| Crystal | Symmetry | Theory | Result | measured |
|---|---|---|---|---|
| Na5AgAs2 | R-3m, No. 166 | r²SCAN | volume 23.5 Å³ per atom | - |
| cobalt trifluoride | C2/c, No. 15 | r2SCAN+U | density 4.01 g/cm³; energy above competing phases -145 meV/atom | CoF3 (phase not stated): density = 3.88 g/cm³ (hexagonal crystals) |
| CsPtHg3 | Pm-3m, No. 221 | r2SCAN+rVV10 | magnetic moment 0.00 μB per atom | - |
| Rb2LiGaF6 | Fm-3m | HSE06 | calculated least direct gap 8.85 eV | - |
| lead fluoride | P-62m, No. 189 | r²SCAN | density 8.75 g/cm³; energy above competing phases 19 meV/atom; cohesive energy 4.06 eV/atom | PbF2 (phase not stated): density = 8.24 g/cm³ (298 K), cohesive energy = 3.51 eV per atom (heats of formation) |
| FeCoNiGe | Pmn21, No. 31 | r²SCAN | shear modulus 44 GPa; Young's modulus 122 GPa | - |
| NaRuGe4 | I4/mcm, No. 140 | r²SCAN | formation energy -0.07 eV per atom | - |
| PbNiF4 | C2/c, No. 15 | r2SCAN+U | largest atomic moment 1.74 μB; magnetisation 0.00 T; lead of parallel spins over the best other order -11 meV per magnetic atom | - |
| Sr4CdO5 | I4/m, No. 87 | r2SCANh | calculated least direct gap 3.82 eV; density 5.58 g/cm³; energy above competing phases 19 meV/atom | - |
| SrCaMn2O2S2 | P3m1 | r²SCAN | largest atomic moment 3.69 μB; magnetisation 0.00 T; lead of parallel spins over the best other order -112 meV per magnetic atom | - |
| RbTlAu2I4 | I422, No. 97 | r2SCAN+rVV10 | density 6.51 g/cm³; energy above competing phases 54 meV/atom; cohesive energy 2.68 eV/atom | - |
| Si2O(BO3)2 | C2 | HSE06 | calculated least direct gap 7.90 eV | - |